DFT results

* Cs4KClI4 [No. 71]: MACE-MPA-0 (machine-learned potential) (remark: doubtful: the cell and its end members may not have kept one structure) alloy formation enthalpy from the Immm parent compounds Cs5ClI4 and K5ClI4 6.495 meV per atom